Al₃InO₆ (space group R32, #155) by r2SCAN -> formation energy from the elements -2.84 eV per atom
ZnBaSbTe₄ (space group Pc, #7) by r2SCAN -> magnetic moment 0.00 μB/atom
MoFeY₂O₆ (space group R3, #146) by r2SCAN+U -> formation energy from the elements -2.87 eV per atom
AlWMn₂ (space group Fm3̄m, #225) by r2SCAN -> calculated band-gap energy 0.00 eV